DFT results

free-standing (001) slab of polar orthorhombic (Pca21) ZrO₂ with 6 cation layers, polar axis c, 1×2 cell, with 2 × (OH⁻ added on the positive face and H⁺ added on the negative face), doped with 1 N for O and 1 F for O per 53 Å² cell, dopants in the outermost cation layer at the polarization's positive face by PBEsol on r2SCAN+rVV10 geometries (remark: the same calculation in r2SCAN+rVV10 missed its lab check; includes a lasting rearrangement of the host) → energy of segregation from the center of the slab (negative if exothermic) -1.354 eV per N